Calculated properties

Formula  Symmetry  Functional  Mass density [g/cm^3]  Total density of states (TDOS) at E$_{F}$ [per eV per atom]
Th$_{3}$IrPt$_{2}$Al$_{3}$  P$\bar{6}$2m, no. 189  PBEsol  12.17  0.70